Calculated properties

Within r²SCAN+rVV10, the reaction O-H* + SiH3(NiPr2) → O-SiH3* + HNiPr2 (first ligand exchange) on Si0.5Ge0.5(100) with OH on the Si end and H on the Ge end of every dimer, alternating sides along the dimer row (1.22 nm² cell) (remark: one random arrangement of the alloy) is found to have a ZPE shift of the forward reaction barrier, from the adsorbed state of 0.02 eV, a difference in zero-point energy between the transition state and the separated reactants of 0.04 eV, a zero-point correction to E_ads before reaction of 0.02 eV and a ZPE contribution to the overall reaction energy, with reactants and products both at infinite separation of 0.04 eV. Within r²SCAN, Si on Al's site next to Ti on Al's site in wurtzite AlN (P63mc) (charge -1, C1 symmetry) is found to have a length of the shortest Si–N bond at the defect center of 1.681 Å and a total spin moment m_spin of 3 Bohr magnetons. A surface Ti atom (bonded to 5 N, and to C of the adsorbate; 0.1 Å above the adsorbate-free surface's top heavy atom) beside the adsorbed product of the step ZnEt2 → ZnEt* + Et* on clean (100) surface of TiN (coverage 0.86 per nm²) was studied in r²SCAN+rVV10 (remark: the product may have lower forms), where its shortest Ti–N bond length equals 2.10 Å, its largest bond length d(Ti–N) equals 2.27 Å and its d(Ti–C_ads) equals 2.17 Å. A Zn atom (bonded to 3 O and 1 H; to 4 O without the defect; 1.71 Å from the defect) at an O vacancy holding one H (charge -1; as H on metal; the missing O was bonded to 1 In and 3 Zn; nearest metals Zn at 1.7 Å, In at 1.8 Å, Zn at 2.2 Å, Zn at 2.5 Å and Zn at 3.5 Å) in amorphous In-Ga-Zn oxide (In:Ga:Zn = 1:1:2) was studied in r²SCAN (remark: such values missed their lab check; a learned potential made the glass; it may ionize in a larger cell; metals trap two of the electrons, and in HSE06 such forms are almost never as stable as charge +1), where its QCC C_Q for Zn-67 equals 29.6 MHz and its asymmetry ηQ of the quadrupole coupling tensor equals 0.61. atomic I adsorbed on Si-terminated NbSi2(10-12) precovered with 15.6 Si per nm² (1.53 nm² cell) was studied in RPBE//rev-vdW-DF2 (remark: the same calculation in rev-vdW-DF2 missed its lab check on clean surfaces; the surface itself rearranges; the layer rearranges into a lower form than its reference; an adsorbed state may be short-lived; the layer has a lower arrangement that the search missed; the layer is metastable), where its adsorption energy (negative values indicate binding) equals -2.17 eV and its adsorption energy penalty vs. the clean surface (positive = weaker binding) equals 0.08 eV. An O atom (bonded to 4 In; 3.46 Å from the defect) at an O vacancy with one H 4.1 Å away (charge -1; as H on metal; the missing O was bonded to 1 In and 2 Ga; the metals nearest to the vacant site are In at 1.6 Å, In at 1.6 Å, In at 2.9 Å, In at 3.2 Å and Ga at 3.5 Å) in amorphous In-Ga-O with In:Ga = 2:1 was studied in LAK on r²SCAN geometries (remark: such values missed their lab check; a learned potential made the glass; metals trap two of the electrons, and in HSE06 such forms are almost never as stable as charge +1; the sign means little, as η is near 1), where its oxygen-17 quadrupolar coupling C_Q equals -2.40 MHz. An O atom (bonded to 3 Ga; 2.50 Å from the defect) at an O vacancy (charge +2; the missing O was bonded to 3 Ga; nearest metals Ga at 1.8 Å, Ga at 2.0 Å, Ga at 2.4 Å, Ga at 3.2 Å and Ga at 3.2 Å) in amorphous Ga-Zn-O with Ga:Zn = 5:1 was studied in HSE06 on r²SCAN geometries (remark: such values missed their lab check; a learned potential made the glass), where its oxygen-17 quadrupolar coupling C_Q equals 6.64 MHz. Within r²SCAN on HSE06 geometries, Cl on O's site next to interstitial O in alpha-Al2O3 (R-3c) (charge 0, spin 1/2, about C1 symmetry, nucleus: O with 3 Al at 1.81 to 1.98 Å and 1 O at 1.86 Å, part of the defect, 1.86 Å from the atom with the most spin) (remark: this charge is never the stable one) is found to have an e²qQ/h for ¹⁷O of -5.31 MHz and a net spin within the atom's Voronoi cell of 0.451 electrons. H2O* → OH* + H* on Mo(110) precovered with 1.8 CH2CHCHCH2/nm² (1.12 nm² cell) was studied in rev-vdW-DF2 (remark: not checked against measurements; the layer has a lower arrangement that the search missed), where its ΔE of reaction with adsorbates at infinite separation equals -1.54 eV. Within HSE06 at r²SCAN's lattice, F on O's site next to Si on Y's site in cubic Y2O3 (Ia-3) (charge +2, C1 symmetry) is found to have an average Si–O bond length over 4 bonds to the defect Si of 1.684 Å and an average F–Y bond length over 3 bonds to the defect F of 2.276 Å. A Ga atom (bonded to 4 O; 3.57 Å from the defect) at an O vacancy (charge +2; the missing O was bonded to 3 Ga; nearest metals Ga at 1.6 Å, Ga at 2.4 Å, Ga at 3.1 Å, In at 3.3 Å and Ga at 3.6 Å) in amorphous In-Ga-O with In:Ga = 1:5 was studied in r²SCAN (remark: not checked against measurements; a learned potential made the glass; includes a lasting rearrangement of the glass; without the cell's charged background, about 0.2 eV higher per unit of positive charge; with the core hole its sign may differ), where its initial-state Ga 1s core-level binding energy shift relative to the Ga average in the defect-free film equals 0.38 eV and its ΔEB(Ga 1s, initial state) with respect to the same site in the defect-free cell equals -0.18 eV. the reaction Ni(CH2CHCH2)2* + H* → Ni(CH2CHCH2)* + CH3CHCH2* on Al-terminated Ni2Al3(10-11) was studied in rev-vdW-DF2 (remark: this method puts whole depositions too far uphill), where its ΔE of reaction with adsorbates at infinite separation equals -0.81 eV. NO_S in free-standing monolayer 1T-HfS2 was studied in rev-vdW-DF2, where its stable defect charge q (EF = midgap) equals -1 e. Within DFT-LDA, SrZrO3 perovskite (2 In_Zr + 1 O vacancy per 8 f.u.) (lowest arrangement found, stress-free, space group Pm, pseudocubic axes a ≤ b ≤ c) (remark: not checked against measurements) is found to have a lattice parameter a of 4.052 Å, a length of lattice vector b of 4.057 Å, a unit-cell edge length c of 4.066 Å, a V_cell/Z of 66.84 Å3, an average bond angle at the anions bridging octahedra of 153.5 deg and a largest departure of a unit-cell angle from 90° of 0.6 deg. S substituting for Sc at the coincidence interface of Al3Sc(111) with N-terminated wurtzite AlN(000-1) (one solute atom per 1.16 nm², matched at 4:13 surface cells, rotated by 13.9°, AlN strained by 3.2% and 3.2%) was studied in GGA-PBEsol (remark: not checked against measurements; an idealized interface, with no sites tried inside the AlN; the solute relaxes over 1 Å off that site), where its lowest segregation energy, referenced to a substitutional site in bulk Al3Sc (negative values favour segregation) equals -2.15 eV. diffusion of the pair of substitutional P and a vacancy on Ti sites in bulk C54 TiSi2 was studied in GGA-PBEsol (remark: not checked against measurements; the defect's lowest form includes an antisite, and might come apart; a path might leave an antisite behind), where its Em equals 2.65 eV. Within r²SCAN with semicore states, an O atom (bonded to 1 Ga and 2 Zn at 1.81 to 1.93 Å) in amorphous Ga-Zn-O with Ga:Zn = 1:5 (defect-free, quenched sample 7) (remark: such values missed their lab check; a learned potential made the glass) is found to have an oxygen-17 quadrupolar coupling C_Q of 3.82 MHz. Within ωB97M-V//ωB97X-D3(BJ), gaseous VHEt3 (name: triethylhydridovanadium) is found to have a vanadium 3d content of the orbital containing the added electron in the relaxed negative ion of 96 % and an RMS radius of the excess-electron orbital in the relaxed anion of 1.0 Å. Within PBEsol on HSE06 geometries, interstitial O (charge 0; 2.9 Å into the amorphous Si3N4 from the interface; nearest its centre are O at 0.0 Å, Si at 1.6 Å and Si at 1.6 Å) in a stack of SiO2 on Si3N4 (remark: atoms' shifts narrowly missed their lab check; one small model of the interface; atoms move off their sites) is found to have an initial-state contribution to the defect-induced O 1s binding-energy shift of an atom 3.4 Å from the defect's center of 0.03 eV, an initial-state contribution to the defect-induced Si 2p binding-energy shift of an atom 3.4 Å from the defect's center of 0.03 eV and an initial-state contribution to the defect-induced Si 2p binding-energy shift of an atom 3.5 Å from the defect's center of 0.04 eV. Sn in an interstitial position in TiTaN2 (No. 141) (an ordered alloy) was studied in PBEsol on r²SCAN geometries (remark: not checked against measurements; it pushes an atom of N off its site), where its solution energy of Sn relative to bulk Sn equals 13.32 eV. A Cl atom (in C6H18ClInSbSi2; bonded to In; accepting an H bond from O) of the adsorbed product of the step O-InCl2* + Sb(SiMe3)3 → O-InCl(Sb(SiMe3)2)* + SiMe3Cl (earlier: InCl3 monomer binds at O-H and loses Cl as HCl) on α-cristobalite SiO2(101) surface with 4.9 single silanol groups per nm² (coverage 0.61 per nm²) was studied in PBEsol ΔSCF on r²SCAN+rVV10 geometries (remark: not checked against measurements; the product may have lower forms; less sure, as electrons probably drifted into a level that the hole pulls down), where its Cl 2p3/2 binding energy shift relative to Cl bonded to In in gas-phase InCl3 equals -1.54 eV. Within RPBE on rescaled r²SCAN geometries, a free-standing (001) nanofilm (thickness 1.11 nm) of Al3Hf (No. 139) (D022 structure, 5 atomic layers, both faces Al-terminated, 300 K, current along [010]) (remark: not checked against measurements) is found to have a ballistic-limit G/W (chemical potential shift Δμ = -0.2 eV) of 6.52 G₀/nm, a ballistic-limit G/W (chemical potential shift Δμ = -0.1 eV) of 6.49 G₀/nm, a ballistic-limit G/W (chemical potential shift Δμ = +0.1 eV) of 6.78 G₀/nm and a ballistic-limit G/W (chemical potential shift Δμ = +0.2 eV) of 6.50 G₀/nm. *ZrI2 + *H → *ZrI + *HI on ZrAl3(110) (D0₂₃, Al-terminated) was studied in r²SCAN+rVV10//rev-vdW-DF2 (remark: this method puts whole depositions too far uphill), where its ΔE of reaction with adsorbates at infinite separation equals 2.16 eV. the reaction Ru(CH2CHCHCH2)(PhEt)* + O* → Ru(PhEt)* + CH2CHCHCH2O* on Ru(10-15) (PhEt: ethylbenzene) was studied in harmonic transition-state theory on r²SCAN+rVV10//rev-vdW-DF2 (remark: the same calculation in rev-vdW-DF2 missed its lab check on barriers; an adsorbate's ring lies on the surface, and has nearly left its metal; only an estimate, as no saddle converged), where its log10 of the backward rate constant in site⁻¹ s⁻¹ at 300 °C and unit coverages equals -2.9. Within r²SCAN, an In atom (neighbours O at 2.09, 2.14, 2.20, 2.28 and 2.51 Å; H at 1.86 Å; nearest metal In at 3.06 Å; 1.86 Å from the defect) at an O vacancy holding one H (charge +1; as H on metal; the missing O was bonded to 3 In and 1 Ga; nearest metals In at 2.0 Å, In at 2.4 Å, Ga at 2.5 Å, In at 2.6 Å and In at 2.8 Å) in amorphous In-Ga-O with In:Ga = 3:1 (remark: such values missed their lab check, which had only other elements; a learned potential made the glass; includes a lasting rearrangement of the glass) is found to have a QCC C_Q for In-115 of 231 MHz and an asymmetry ηQ of the quadrupole coupling tensor of 0.55. Cl on O's site in amorphous In-Ga-Zn oxide (In:Ga:Zn = 3:2:1) was studied in HISS (remark: a learned potential made the glass; not checked against measurements; some of its traps are shallow in r2SCAN, and may ionise in a larger cell), where its standard deviation over sites of the Fermi level at which charge states +1 and -1 have equal formation energy equals 0.25 eV. Within binary-encounter-Bethe (BEB) theory on G0W0 levels//ωB97X-D3(BJ), gaseous YO (name: yttrium monoxide) (remark: not checked against measurements) is found to have an ionization rate constant Kiz for Maxwellian electrons at Te = 2 eV of 1.8e-15 m³/s, an ionization rate constant Kiz for Maxwellian electrons at Te = 3 eV of 7.4e-15 m³/s, an ionization rate constant Kiz for Maxwellian electrons at Te = 5 eV of 2.7e-14 m³/s and an ionization rate constant Kiz for Maxwellian electrons at Te = 10 eV of 8.5e-14 m³/s. Al(CH3)2Cl on Al/Sc-terminated Al3Sc(111) with preadsorbed acac (2.5 nm⁻²) (2.03 nm² cell, acac: acetylacetonate) was studied in r²SCAN+rVV10//rev-vdW-DF2 (remark: the same calculation in rev-vdW-DF2 missed its lab check on clean surfaces), where its adsorption energy (negative values indicate binding) equals -1.25 eV. Within r²SCAN+rVV10//rev-vdW-DF2, the decomposition of surface-bound IrCl(CO)3 to surface-bound Ir(CO)3 and Cl on Si-terminated IrSi(011) (b < a < c) bearing an Si precoverage of 7.6 per nm² (1.57 nm² cell) (remark: the same calculation in rev-vdW-DF2 missed its lab check on clean surfaces' barriers; no saddle, as the path falls straight to the products) is found to have a peak energy of the proposed reaction pathway with respect to the gaseous reactant of -3.38 eV. tetragonal (P42/nmc) HfO2 with Sc on 6.25% of the cation sites and P on 6.25% of the cation sites (stress-free, one quasi-random Hf28Sc2P2O64 cell) was studied in r²SCAN+rVV10 (remark: not checked against measurements; the tetragonal cell is distorted, and is tetragonal only on average; the cell is held, and may deform if free), where its ⟨ε∞⟩ equals 4.60. Within HSE, Tb-doped tetragonal (P42/nmc) HfO2 with Tb on 18.8% of cation sites and compensating vacancies on 4.69% of O sites (stress-free, one quasi-random Hf26Tb6O61 cell) (remark: the same calculation in r2SCAN+rVV10 missed its lab check; the tetragonal cell is distorted, and is tetragonal only on average; linear only in small fields; functionals disagree widely; nearer to cubic than to tetragonal) is found to have an average low-frequency dielectric constant at constant strain of 37.2, a smallest principal component of the clamped static dielectric tensor of 26.6, a second-largest principal static permittivity at constant strain of 33.0 and an ε_max^S (static, largest principal value) of 52.0. Within HSE, a defect pair of substitutional Fe on the Ga site and Be in an interstitial position in wurtzite gallium(III) nitride (No. 186) (charge +1, spin 2, about Cs symmetry, nucleus: Fe with 4 N at 1.93 to 2.19 Å and 1 Be at 2.24 Å, part of the defect and with the most spin) is found to have a net spin within the atom's Voronoi cell of 3.593 electrons, a s contribution to the site's PAW-sphere spin magnetisation of 0.035 electrons, a p-orbital spin population in the atom's PAW sphere of 0.060 electrons and a d-orbital spin population in the atom's PAW sphere of 3.407 electrons.